First-principles data

| compound | space group | functional | result |
|---|---|---|---|
| Ra2ZrTiO6 | Fm-3m | r2SCAN meta-GGA | Zr 4d orbital occupancy per atom 1.9; mean energy of the filled zirconium 4d states measured from the valence band edge -2.68 eV; Ti 3d orbital occupancy per atom 2.0; mean energy of the filled titanium 3d states measured from the valence band edge -2.66 eV; O 2p orbital occupancy per atom 5.1; mean energy of the filled oxygen 2p states measured from the valence band edge -1.70 eV |
| Ba4 Ca1 Cu2 F28 Fe4 | C2 | r²SCAN+U | F 2p orbital occupancy per atom 5.7; mean energy of the filled fluorine 2p states measured from the valence band edge -2.71 eV |
| Ag3 Br2 F6 Rh1 | C2/m | r2SCAN meta-GGA | Ag 4d orbital occupancy per atom 9.8; centroid of the occupied Ag 4d PDOS (EF = 0) -2.34 eV; Rh 4d orbital occupancy per atom 6.7; centroid of the occupied Rh 4d PDOS (EF = 0) -3.24 eV; Br 4p orbital occupancy per atom 5.3; centroid of the occupied Br 4p PDOS (EF = 0) -2.55 eV |
| F1 Gd1 Se1 | P4/nmm | r2SCAN meta-GGA | F 2p orbital occupancy per atom 5.6; mean energy of the filled fluorine 2p states measured from the valence band edge -6.22 eV |